First-principles data

| Crystal | Functional | E − E<sub>initial</sub> [eV] |
|---|---|---|
| Si: silicon with 3 Si added, structure ea5492 | PBEsol | 0.35 |